First-principles data

At the RPA@r2SCAN level, PdCuZn in I4mm shows a formation energy of -0.33 eV/atom. According to PBEsol, TaGeSi in Fdd2 has a density of states within about 0.2 eV of the Fermi level of 0.351 states/eV per atom, a Drude plasma energy (mean over directions) of 4.342 eV and a resistivity times mean free path, ρλ (mean over directions) of 16.00 10⁻¹⁶ Ω m². At the HSE06 level, Ta3In in P4/mmm ((100) biaxial strain, ε = -1.2%) (remark: without LO-TO splitting) shows a highest zone-center phonon frequency of 189 cm-1. According to r2SCAN, TaW5Li4 in Cmmm has a volume of 16.0 Å³/atom. According to PBEsol, BaCu2O2 in I4_1/amd (remark: without LO-TO splitting) has a highest zone-center phonon frequency of 609 cm-1. At the HSE06 level, Ta2Pb in Cmcm shows a density of states within about 0.2 eV of the Fermi level of 0.343 states/eV per atom, a shear modulus (Hill average) of 76.99 GPa, a Young's modulus (Hill average) of 200.6 GPa, a Poisson's ratio (Hill average) of 0.303, a longitudinal speed of sound in a polycrystal of 4.106 km/s and a transverse speed of sound in a polycrystal of 2.184 km/s. At the PBEsol level, Ga2Se2Te in I4_1md (+4.5% biaxial strain in (100), no Poisson relaxation) shows a lowest optical phonon at the zone centre (negative if imaginary) of 30.43 cm⁻¹, a mean electronic relative permittivity of 6.778 and a long-wavelength refractive index (mean over directions) of 2.603. According to PBEsol, MgCuAl in Cmcm has a density of states within about 0.2 eV of the Fermi level of 0.285 states/eV per atom, a shear modulus (Hill average) of 48.61 GPa, a Young's modulus (Hill average) of 120.8 GPa, a Drude plasma energy (mean over directions) of 6.428 eV, a resistivity times mean free path, ρλ (mean over directions) of 11.91 10⁻¹⁶ Ω m² and a Poisson's ratio (Hill average) of 0.243. According to r2SCAN, AcZn2PN4 in I-42m has a formation energy of -0.81 eV/atom. According to PBEsol, Ba2ZnO2Br2 in C2/m has a mean electron effective mass of 0.38 m_e. At the HSE06+D3 level, H2HgF4 in C2/m (remark: doubtful: two programs disagree under rVV10) shows a computed smallest direct gap of 4.790 eV. According to MACE-MPA-0 (machine-learned potential), MnCo2Sn4 in R-3m has a formation energy of 0.08 eV/atom. According to PBEsol, Ga7P2As4Sb in R3m has a formation energy of -0.28 eV/atom. At the BEEF-vdW level, LaPd2Au in R-3m shows a volume of 21.9 Å³/atom. According to HSE06, Ca2CdSeO6 in R-3 has a computed smallest direct gap of 3.468 eV. According to optPBE-vdW, BeGePAs in I2_12_12_1 has a hole mass (harmonic mean over directions) of 0.216 m_e and a highest zone-centre vibration of the computed cell of 553.1 cm⁻¹.